Calculated properties

compound & symmetry & system & functional & remark & result \\
\hline
ordered AgInTe0.5Se1.5 & C2, #5 & Mg_In center, in the growth that favours it most & r2SCAN+rVV10 with HSE06 band edges & - & charge-state 0 formation energy (E_F at the VB maximum) 1.20 eV; charge-state -1 formation energy (E_F at the VB maximum) 1.25 eV \\
Zn3Mo2O9 & P21/m, #11 & Vac_O center, site 2e at 0.34 0.25 0.74, in the growth that favours it most & r2SCAN with HSE06 band edges & further charges may be stable & midgap formation energy 1.76 eV \\
ordered Cd0.25Zn0.75O(010) & Pmn21, #31 & Zn2O2 termination above O, from the bulk band edges & HSE06 hybrid DFT & - & VBM depth below vacuum 7.11 eV \\
Si2N2O & - & H migration by the interstitial mechanism, orthorhombic, charge -1 & RPA+ on r2SCAN's orbitals & this method missed its lab check & migration energy along the [0 1 0] direction 0.94 eV \\
BaSeF6(10-10) & R-3m, #166 & F termination above 2 F and BaSe, from the bulk band edges & HSE06 hybrid DFT & - & VBM depth below vacuum 7.43 eV \\
arsenic dioxide & Pnma, #62 & - & r2SCAN+rVV10 & - & E_exfol 58.4 meV/Å^2; E_exfol/atom 185 meV per atom; monolayer ionization energy 9.01 eV; E_vac − E_CBM (monolayer) 4.55 eV; monolayer thickness between outermost atomic centers 5.49 angstrom \\
stannic iodate & P-1, #2 & Cr_Sn center & r2SCAN+rVV10 with HSE06 band edges & - & zero-phonon line for electron capture in charge state 0 2.59 eV; relaxation energy for electron capture in charge state 0 0.77 eV; mean phonon energy ħω for electron capture at q = 0 82 meV; Huang–Rhys factor (lower bound) for electron capture in the 0 charge state 9.5; classical barrier for nonradiative electron capture in the 0 charge state 1.07 eV; emission maximum assuming radiative electron capture by a center of charge 0 1.82 eV \\
ordered CdTe0.25Se0.25S0.5(001) & I-42m, #121 & half a layer of Cd termination above 2 S, from the bulk band edges & r2SCAN+rVV10 & - & VBM depth below vacuum 5.66 eV \\
fcc iridium & - & diffusion of the Nb_Ir-Vac_Ir complex & r2SCAN meta-GGA & - & migration barrier in all three dimensions 2.61 eV; highest solute-jump saddle-point energy E_sp 2.20 eV; activation energy for diffusion 4.31 eV; formation energy ΔE_f per vacancy 1.58 eV; solute-vacancy binding energy (positive = attractive) -0.12 eV \\
Na4GeO4 & P-1 & N on O's site, site 2i at 0.35 0.85 0.93 & HSE06 hybrid DFT & - & trap level E_t − E_v (+/0) 1.21 eV; trap depth E_c − E_t (+/0) 3.45 eV; trap level E_t − E_v (0/−) 3.24 eV; trap depth E_c − E_t (0/−) 1.42 eV \\
SrSn2Cl6·5H2O & C2/c, #15 & O_Cl center, site 8f at 0.14 0.17 0.96 & DD-RSH-CAM & - & trap level E_t − E_v (+/−) 2.40 eV; trap depth E_c − E_t (+/−) 3.76 eV \\
rutile titanium(IV) oxide & - & Vac_O–Vac_O complex & HSE06 hybrid DFT & sensitive to the host's soft mode; v_O–v_O(+4) may not be converged & trap level E_t − E_v (4+/0) 3.16 eV; trap depth E_c − E_t (4+/0) 0.22 eV \\